Compound, Symmetry, Functional, Result
cubic La3GaO, Pm-3m, DFT (PBEsol), logarithmic mean energy of the phonons that couple 11.5 meV; London penetration depth without defects 55 nm; coherence length without defects 3524 nm; product of λ and the phonons' mean square energy 99 meV²; depairing current density without defects 1 MA/cm²
HfTiN2, R-3m, DFT (PBEsol), logarithmic mean energy of the phonons that couple 29.9 meV; London penetration depth without defects 35 nm; coherence length without defects 77 nm; spread of the superconducting gap over the Fermi surface 49 %; product of λ and the phonons' mean square energy 1085 meV²
cubic Sc3AlB, Pm-3m, DFT (PBEsol), logarithmic mean energy of the phonons that couple 21.5 meV; London penetration depth without defects 104 nm; coherence length without defects 20 nm; spread of the superconducting gap over the Fermi surface 51 %; product of λ and the phonons' mean square energy 682 meV²
trigonal RbK7ZnSn, P3m1, DFT (PBEsol), logarithmic mean energy of the phonons that couple 6.0 meV; product of λ and the phonons' mean square energy 10 meV²
tetragonal NaCuH3, I4/mmm, r2SCAN meta-GGA, logarithmic mean energy of the phonons that couple 83.4 meV; London penetration depth without defects in r2SCAN 51 nm; coherence length without defects in r2SCAN 166 nm; spread of the superconducting gap over the Fermi surface in r2SCAN 31 %; product of λ and the phonons' mean square energy in r2SCAN 4979 meV²
hexagonal SrAlSi, P6_3/mmc, DFT (PBEsol), logarithmic mean energy of the phonons that couple 14.7 meV; London penetration depth without defects 61 nm; coherence length without defects 194 nm; spread of the superconducting gap over the Fermi surface 63 %; product of λ and the phonons' mean square energy 209 meV²
trigonal YAl2Si2, P-3m1, DFT (PBEsol), logarithmic mean energy of the phonons that couple 20.9 meV; product of λ and the phonons' mean square energy 208 meV²
Zr2Ga, I4/mcm, DFT (PBEsol), logarithmic mean energy of the phonons that couple 14.8 meV; London penetration depth without defects 61 nm; coherence length without defects 210 nm; spread of the superconducting gap over the Fermi surface 48 %; product of λ and the phonons' mean square energy 146 meV²
tetragonal Tc2Be, I4/mcm, DFT (PBEsol), logarithmic mean energy of the phonons that couple 23.6 meV; London penetration depth without defects 43 nm; coherence length without defects 290 nm; spread of the superconducting gap over the Fermi surface 39 %; product of λ and the phonons' mean square energy 373 meV²
orthorhombic SrPtTl2, Cmcm, DFT (PBEsol), logarithmic mean energy of the phonons that couple 6.8 meV; London penetration depth without defects 54 nm; coherence length without defects 1028 nm; product of λ and the phonons' mean square energy 36 meV²
hexagonal BaPtAs, P6_3/mmc, DFT (PBEsol), logarithmic mean energy of the phonons that couple 8.5 meV; London penetration depth without defects 63 nm; coherence length without defects 50 nm; spread of the superconducting gap over the Fermi surface 51 %; product of λ and the phonons' mean square energy 103 meV²
hexagonal SrCd2, P6_3/mmc, DFT (PBEsol), logarithmic mean energy of the phonons that couple 9.3 meV; London penetration depth without defects 58 nm; coherence length without defects 3466 nm; product of λ and the phonons' mean square energy 41 meV²
tetragonal Ti2CN, P4/mmm, DFT (PBEsol), logarithmic mean energy of the phonons that couple 42.8 meV; London penetration depth without defects 40 nm; coherence length without defects 361 nm; spread of the superconducting gap over the Fermi surface 91 %; product of λ and the phonons' mean square energy 1203 meV²
tetragonal LuHf2Nb3In2, P4/mmm, DFT (PBEsol), logarithmic mean energy of the phonons that couple 11.6 meV; London penetration depth without defects 59 nm; coherence length without defects 67 nm; spread of the superconducting gap over the Fermi surface 158 %; product of λ and the phonons' mean square energy 165 meV²
orthorhombic SrAg2In, Pmma, DFT (PBEsol), logarithmic mean energy of the phonons that couple 8.2 meV; London penetration depth without defects 47 nm; coherence length without defects 5761 nm; product of λ and the phonons' mean square energy 39 meV²
hexagonal ZrBeB, P-6m2, r2SCAN meta-GGA, logarithmic mean energy of the phonons that couple 37.0 meV; London penetration depth without defects in r2SCAN 42 nm; coherence length without defects in r2SCAN 768 nm; product of λ and the phonons' mean square energy in r2SCAN 916 meV²